Within HISS, a missing oxygen atom with 2 added hydrogen atoms near the Ge(001)/HfO$_{2}$ interface (a-HfO$_{2}$, 0.4 Å from interface 1 = upper Ge(001) surface in contact with HfO$_{2}$) (remark: one site in one model; a metastable level in HSE06; includes a wider rearrangement of the stack; the same calculation in HSE06 missed its lab check) is found to have a thermodynamic transition level ε(+1/0) relative to the Ge valence band maximum of 0.41 eV.

An O atom (bonded to 2 In and 2 Zn; 3.15 Å from the defect) at an O vacancy (charge +2; the missing O was bonded to 2 In and 2 Zn; nearest metals In at 2.4 Å, In at 2.7 Å, Zn at 2.7 Å, Zn at 2.7 Å and Zn at 2.7 Å) in amorphous oxide of In and Zn in the atomic ratio 1:1 was studied in r2SCAN meta-GGA (remark: such values missed their lab check; a learned potential made the glass), where its ¹⁷O quadrupole coupling constant (C_Q) equals -2.41 MHz and its η$_{Q}$ equals 0.60.

Within rev-vdW-DF2, SiClCH3* → CH3* + SiCl* on Si-terminated Mo5Si3(110) is found to have a C-Si bond length in the transition state (breaking bond) of 2.27 angstrom, a rigid-slab imaginary frequency at the first-order saddle point, given as a positive number of 316 cm⁻¹, a q$_{Bader}$(ads) at the TS of -0.43 e and a change in forward activation energy on including zero-point energy of -0.05 eV.

Within r²SCAN+rVV10//rev-vdW-DF2, AlH2(N(CH3)2) adsorbed on Al/Cu-terminated θ-CuAl2(101) (remark: the same calculation in rev-vdW-DF2 missed its lab check) is found to have an adsorption energy ΔE$_{ads}$ (exothermic negative) of -2.38 eV and an energy of formation from Al(s), CH$_{4}$(g), NH$_{3}$(g) and H$_{2}$(g) of 0.36 eV.

A Ta interstitial defect (Ta$_\text{i}$) in α-alumina (charge +1, spin 1, about S6 symmetry, nucleus: Al with 6 O at 1.82 to 2.01 Å, 2.87 Å from the atom with the most spin, mean of 6 alike) was studied in HSE06 hybrid DFT (remark: the isotropic part lacks core polarization), where its principal ²⁷Al hyperfine coupling of smallest magnitude equals 1.40 MHz, its intermediate-magnitude principal component of A(²⁷Al) equals 1.54 MHz and its principal ²⁷Al hyperfine coupling of largest magnitude equals 3.42 MHz.

Within r²SCAN+rVV10, the reaction PH3(g) → PH2* + H* (dissociative adsorption; PH2 goes to the Ga atom and H to the N atom) at two top atoms that face each other across a trough (bare Ga and bare N) on clean GaN (10$\bar{1}$0) facet (A = 1.32 nm² per surface cell) (remark: not checked against measurements) is found to have an adsorption energy before reaction (negative if bound) of -1.04 eV and a reaction energy from separated reactants to product of -1.88 eV.

One impact of a neutral 25 eV Ar atom on (111)-oriented Si slab with each top Si atom singly terminated by Cl (polar angle 0°, aim 0.1 Å from highest Si, trajectory clearing Cl at 2.1 Å above the top by 0.10 Å and Si at the top by 0.10 Å, T$_{slab}$ = 0 K, depth origin at the host's highest atom, positive downward) was studied in r²SCAN molecular dynamics (remark: one trajectory, not a mean), where its nearest-neighbor distance of the projectile at t = 68.8 fs equals 3.77 angstrom, its nearest-neighbor distance of the projectile at t = 97.2 fs equals 3.81 angstrom and its nearest-neighbor distance of the projectile at t = 128.1 fs equals 3.98 angstrom.

The recoil ejection of Cl from the surface of initially bare Ge(100), with buckled dimers (p(2×2)), then modified (added Cl: 1.6 per nm²) (kick along the outward normal to the Cl atom, which has 1 Cl-Ge bond to the surface and is outermost, 1.28 nm² cell at 0 K, one trajectory after a recoil of 4.011 eV) was studied in r²SCAN molecular dynamics, where its kinetic energy of Cl along the surface normal at t = 13.16 fs equals 3.07 eV, its kinetic energy of Cl along the surface normal at t = 24.93 fs equals 2.16 eV, its kinetic energy of Cl along the surface normal at t = 42.28 fs equals 1.31 eV, its kinetic energy of Cl along the surface normal at t = 64.3 fs equals 0.83 eV and its kinetic energy of Cl along the surface normal at t = 90.46 fs equals 0.61 eV.

Within r2SCAN meta-GGA, a complex of F at the C position and a C vacancy defect (FC–VC) in 4H-silicon carbide in #186 (on two quasi-cubic C lattice sites, total spin moment 0 μB in the +1 charge state and 1 μB in the 0 charge state, a metastable rather than ground state in the +1 charge state) (remark: one vibration describes it poorly; such barriers missed their lab check, and real ones can be far lower) is found to have an E$_{b}$,p (classical, CC diagram, q = 0 before capture) of 1.58 eV and a non-radiative hole-capture barrier by Marcus theory, starting from charge state 0 of 0.47 eV.

Within rev-vdW-DF2, one Pd atom filling a single Co vacancy 0.9 Å beneath the Co/Si-terminated (100) facet of CoSi is found to have a height of Pd relative to the top atomic plane of the clean surface of -0.66 angstrom, a Pd displacement from the ideal lattice site of 0.22 angstrom, a distance between Pd and the closest Si atom of 2.43 angstrom, a distance between Pd and the closest Co atom of 2.72 angstrom, an AIM atomic charge q_Pd of -0.70 e and a maximum host-atom displacement of 0.21 angstrom.

Within r2SCAN meta-GGA, AlN with dual cation substitution by Mg (16.7%) and Si (16.7%) in the layered-hexagonal (h-BN-type) phase, layers held planar (pinned to the wurtzite polymorph's (0001) surface mesh, biaxial in-plane strain of -3%, cation disorder from a single Al$_{32}$Mg$_{8}$Si$_{8}$N$_{48}$ SQS) (remark: not checked against measurements) is found to have a cell parameter a of 3.027 angstrom and a c-axis length of 5.018 angstrom.

tetragonal MoSi$_{2}$(110)/TiN(111) CSL heterointerface (Ti-terminated TiN) with interstitial B (Γ = 1/0.71 atoms/nm², 4:9 interface supercell, twisted by 0.1°, TiN lattice strained 0.9% and 0.6%) was studied in r2SCAN meta-GGA (remark: not checked against measurements; an idealized interface, with no sites tried inside the TiN), where its E$_{seg}$,min (bulk interstitial reference in MoSi$_{2}$, negative = bound) equals -1.53 eV.